The reaction Hf* + 4 F* + PMe3(g) → Hf vacancy + HfF4(PMe3)(g) at a top Hf atom (originally bonded to 6 F) on amorphous HfOF₂ (a-HfOF₂) (1.39 nm² cell) was studied in ωB97M-V//r2SCAN+rVV10 (remark: not checked against measurements; one site of one small amorphous model), where its overall ΔE per removed atom equals 2.13 eV. A bromine interstitial in Al₃Ni₂ [P3̄m1] (most stable site, Br taken from HBr with release of H2) was studied in RPBE on rescaled r2SCAN geometries (remark: not checked against measurements; the lowest interstitial has a host atom off its site, which may take a high barrier to reach), where its energy of solution ΔE_sol (ZPE not included) equals 3.74 eV and its energy of solution corrected for zero-point vibrations using r2SCAN frequencies equals 3.75 eV. The reaction Co* + 2 Cl* + 2 N2H4(g) → Co vacancy + CoCl2(N2H4)2(g) at a top Co atom (originally bonded to 5 Cl) on CoCl2(10-14) (1.49 nm² cell) was studied in r2SCAN+rVV10 (remark: not checked against measurements; another spin state is close in energy), where its overall ΔE per removed atom equals 0.17 eV. Within LC-ωPBE-D3(BJ)/SMD//B3LYP-D4, the H₃O⁺-promoted hydrolysis of the Si–N bond of the Si3N4 model cluster Si(NH₂)₂(OH)-NHSiH₃ in water (4 further explicit waters, etchant at 1 mol/L, associative path) (remark: this method missed its lab check; probably overstates the barrier, as another protonated group would leave first; ωB97M-V's Si-N barriers are far below those from measured etch rates) is found to have a Gibbs energy of activation at 25 °C taken as the largest increase from the reactants or any preceding minimum of 59.5 kJ/mol and a log10(k_Eyring/s⁻¹) per bond at 25 °C with 1 mol/L etchant of 2.4. Within DD-PBE0 on HSE06 geometries, Sr on Hf's site next to W on Hf's site in monoclinic HfO2 [P21/c] (charge -2, spin 1, about C1 symmetry, nucleus: O with 2 Hf at 2.04 to 2.09 Å and 1 W at 2.08 Å, 2.08 Å from the atom with the most spin) is found to have a ¹⁷O A_iso of 2.56 MHz, an anisotropic ¹⁷O hyperfine coupling constant b (A∥ = a + 2b) of -2.46 MHz, a ¹⁷O quadrupole coupling constant of -2.96 MHz and a local spin population from Voronoi analysis of 0.077 electrons. An O atom (neighbours Ga at 1.90 Å (which has 4 O), Ga at 1.94 Å (4 O), Ga at 1.98 Å (5 O); 1.47 Å from the defect) at an O vacancy (charge +2; the missing O was bonded to 4 Ga; nearest metals Ga at 2.1 Å, Ga at 2.1 Å, Ga at 2.3 Å, Ga at 2.4 Å and Ga at 3.1 Å) in am-Ga₂O₃ (1 eV broadening, energy scale calibrated to ZnO's measured peak) was studied in r2SCAN with half a core hole (remark: such values missed their lab check; a learned potential made the glass), where its oxygen K-edge photoabsorption onset (defined by σ reaching 0.25 Mb) equals 532.68 eV, its spectral centroid Ec of the oxygen K-edge absorption in the range 528 to 548 eV equals 539.11 eV, its energy of the 1st of 3 peaks in the oxygen K-edge X-ray absorption spectrum equals 534.6 eV, its hν at the 2nd of 3 O K-edge absorption maxima equals 539.1 eV and its energy of the 3rd of 3 peaks in the O K-edge XAS spectrum equals 543.2 eV. Within r2SCAN, O on N's site with added H near the interface of Si3N4 on the polar faces of Al0.25Ga0.75N (4.1 Å into the Al0.25Ga0.75N from interface 1, the metal face, (0001), of Al0.25Ga0.75N against Si3N4) (remark: one site in one model; the passivant doesn't stay bonded at the defect; its depth differs with its charge; not checked against measurements) is found to have a passivation reaction energy relative to H₂ molecules, with the Fermi level at Al₀.₂₅Ga₀.₇₅N midgap (negative if exothermic) of 1.52 eV. Li2Sn5 [P4/mbm] (r2SCAN structure) was studied in PBEsol + Boltzmann transport with a constant mean free path (remark: the same calculation in r2SCAN missed its lab check), where its apparent charge-carrier density from the modulus of the mean Hall constant at 295 K equals 34.0 ×10²² cm⁻³ and its ratio of Hall mobility to mean free path (in nm) at 295 K equals 0.189 cm² V⁻¹ s⁻¹. Within transition-state theory on rev-vdW-DF2//r2SCAN+rVV10, the reaction GaCl2* → GaCl* + Cl* (decomposition of an adsorbed fragment; the group's Cl moves to a surface N atom that is two bonds from its site, and its Ga atom bonds to a surface Ga atom that is three or more bonds from its site) at two bonded surface atoms (Ga-H and N-GaCl2) on otherwise unpassivated GaN(101̄0) surface (1.32 nm² cell) (remark: r2SCAN+rVV10 missed its lab check on barriers; a higher saddle may lie on the way; a spin crossing wasn't calculated; the surface rearranged as it relaxed) is found to have a log10 of the rate constant in s⁻¹ at 700 °C of 1.0, a log10 of the rate constant in s⁻¹ at 900 °C of 3.1 and a log10 of the rate constant in s⁻¹ at 1100 °C of 4.6. Within LAK on r2SCAN geometries, an O atom (bonded to 4 Zn; 2.67 Å from the defect) at an O vacancy (charge 0; the missing O was bonded to 1 In and 3 Zn; nearest metals In at 2.1 Å, Zn at 2.2 Å, Zn at 2.5 Å, Zn at 2.7 Å and Zn at 3.1 Å) in amorphous indium zinc oxide with an atomic In:Zn ratio of 1:5 (remark: such values missed their lab check; a learned potential made the glass; it may ionize in a larger cell) is found to have a ¹⁷O quadrupolar coupling constant C_Q of -2.04 MHz. Within r2SCAN on r2SCAN+rVV10 geometries, a C atom (bonded to 3 H and N; one of 6 alike) of intact adsorbed SiH(NMe2)3 on bare cubic TaN(100), distorted (coverage 0.65 per nm²) (remark: the thin slab distorts; the surface is metastable, as it has a lower form; the hole is probably overscreened in this small cell; a charge-transfer final state, so the main line may lie higher) is found to have a Bader charge on core-ionised C, counting the hole's positive charge of -0.78 e and an adsorbate Bader electron gain in the core-hole state (overstates charge transfer) of 0.68. Within r2SCAN, an ordered alloy with germanium at a site fraction x = 1/16 on the molybdenum sublattice of Mo [Im3̄m] (neutral Mo15Ge cell of symmetry Pm-3m, in tension along [100], other stresses relaxed) is found to have a volume change at 15% tensile strain of 4.7 % and a volume change at 17.5% tensile strain of 4.3 %. Within PBE0-D3(BJ)//ωB97X-D3(BJ), the reactant complex of the gas-phase ligand exchange MoHCl3 + SiH4 → MoH2Cl2 + SiH3Cl (triplet) (remark: not checked against measurements) is found to have a relative enthalpy ΔH at 298 K (isolated reactants taken as zero) of -13.9 kJ/mol. A Zn atom (bonded to 3 O and 1 H; to 4 O without the defect; 1.66 Å from the defect) at an O vacancy with one H 2.2 Å away (charge -1; as H on metal; the missing O was bonded to 2 In and 1 Zn; the metals nearest to the vacant site are Zn at 1.7 Å, In at 1.7 Å, In at 1.9 Å, Zn at 3.1 Å and Zn at 3.5 Å) in amorphous indium zinc oxide with an atomic In:Zn ratio of 1:1 was studied in LAK on r2SCAN geometries (remark: such values missed their lab check; a learned potential made the glass; it may ionize in a larger cell; metals trap two of the electrons, and in HSE06 such forms are almost never as stable as charge +1), where its electric quadrupole interaction constant C_Q(⁶⁷Zn) equals 29.4 MHz. Platinum incorporated on the aluminum sublattice in wurtzite AlN [P6₃mc] (charge +1, spin 1, about C3v symmetry, nucleus: Al with 4 N at 1.87 to 1.89 Å, 3.18 Å from the atom with the most spin, mean of 6 alike) was studied in r2SCAN on HSE06 geometries (remark: the isotropic part lacks core polarization), where its ²⁷Al isotropic hyperfine coupling constant equals 3.57 MHz and its ²⁷Al dipolar hyperfine coupling b (A∥ = a_iso + 2b) equals 0.88 MHz. a shorted capacitor of wurtzite ZnO (0001) between IrAl(110) electrodes (8 cation planes thick, CsCl-type IrAl strained to fit the film, abrupt single-domain model, planes counted from the interface that the polarization points away from) was studied in r2SCAN+rVV10 (remark: not checked against measurements; the electrode is strained by up to 6.5%; an electrode reconstructed), where its cation–anion polar displacement along the film normal in cation plane 1 equals 0.59 angstrom, its cation–anion polar displacement along the film normal in cation plane 2 equals 0.63 angstrom, its cation–anion polar displacement along the film normal in cation plane 3 equals 0.63 angstrom, its cation–anion polar displacement along the film normal in cation plane 4 equals 0.63 angstrom, its cation–anion polar displacement along the film normal in cation plane 5 equals 0.63 angstrom and its cation–anion polar displacement along the film normal in cation plane 6 equals 0.63 angstrom. Within one-shot HSE06 on r2SCAN+rVV10 orbitals and geometries, a freestanding (0001)-oriented film of wurtzite GaN (P63mc, 7 cation layers thick) (2×2 cell, with 3 × (OH⁻ added on the positive face and H⁺ added on the negative face), doped with 1 Al for Ga per 35 Å² cell, dopants in the middle layers) (remark: not checked against measurements) is found to have a solution energy (taking up wurtzite AlN and giving off wurtzite GaN) of 0.038 eV per Al. Within transition-state theory with Eckart tunneling on r2SCAN-D4//ωB97X-D3(BJ), the gas-phase proton-transfer reaction Ta(CH₃)₂Cl₂I + HI → Ta(CH₃)Cl₂I₂ + CH₄ (remark: the same calculation in ωB97M-V missed its lab check on rates) is found to have a log10 rate constant (cm3 molecule-1 s-1, 100 °C, high-P limit) of -18.7, a log10 rate constant (cm3 molecule-1 s-1, 200 °C, high-P limit) of -17.7, a log10 rate constant (cm3 molecule-1 s-1, 300 °C, high-P limit) of -17.1 and a log10 rate constant (cm3 molecule-1 s-1, 400 °C, high-P limit) of -16.6. Within B3LYP-D4/C-PCM, the aqueous oxidation of the Si-H bond of SiH(SiH3)2-H (a cluster model of silicon) by H2O2 (2 further explicit waters, etchant at 1 mol/L, multistep oxidation) (remark: this method missed its lab check) is found to have a free energy rise between the two structures that determine the ωB97M-V barrier (25 °C) of 134.7 kJ/mol. Cleavage along the (100) plane of AlP [F4̄3m] (cut between atomic planes 1.37 Å apart, with Al outermost on one side and P on the other) was studied in r2SCAN (remark: on a k-mesh that may miss the band edges), where its theoretical Eg with the two halves rigidly pulled apart by 1.05 Å equals 0.00 eV, its theoretical Eg with the two halves rigidly pulled apart by 1.4 Å equals 0.00 eV, its theoretical Eg with the two halves rigidly pulled apart by 1.9 Å equals 0.00 eV, its theoretical Eg with the two halves rigidly pulled apart by 2.6 Å equals 0.00 eV and its theoretical Eg with the two halves rigidly pulled apart by 3.6 Å equals 0.00 eV. Dissolved Co in Pd2Si [P-62m] (rich limits set by the pure elements or spontaneous vacancies, ignoring other compounds) was studied in RPBE on r2SCAN geometries (remark: the same calculation in r2SCAN missed its lab check; this route is in doubt), where its Pd-rich equilibrium activation enthalpy of diffusion via V_Pd, with its most stable site as the zero of energy equals 3.25 eV and its Si-rich equilibrium activation enthalpy of diffusion via V_Pd, with its most stable site as the zero of energy equals 1.80 eV. Within r2SCAN, cleavage along the (112̄0) plane of Zn [P6₃/mmc] (cut between atomic planes 1.30 Å apart) (remark: not checked against measurements; may depend on the slab's thickness) is found to have a relaxed work of separation W_sep in the 1×1 surface cell (both surfaces combined) of 2.04 J m⁻². the MoBr₃I···AlBrI₂ product complex formed by gas-phase ligand exchange between MoBr₄ and AlI₃ (triplet) was studied in ωB97X-D3(BJ), where its Al–Br distance (bond formed in the reaction) equals 2.34 angstrom and its Mayer bond index of the Al-Br bond that the reaction creates equals 0.79. Within r2SCAN+rVV10, the band of the Al-O stretch of OH bonded to two Al (the higher in wavenumber of 2 such; one mode per cell) at the reacting site after the step O-SiMe3* + TiCl4 → O-TiCl3* + SiMe3Cl (earlier: SiMe3(NMe2) binds at O-H and loses NMe2 as HNMe2) on hydroxylated α-Al₂O₃(0001) (15.3 bridging OH/nm²) (1.4 nm² cell) (remark: the product may have lower forms) is found to have a mean internuclear distance r of the bonds taking part in the stretch of 1.799 angstrom and a Cartesian IFC between the bonded atoms in the bond direction of 12.0 eV/Å².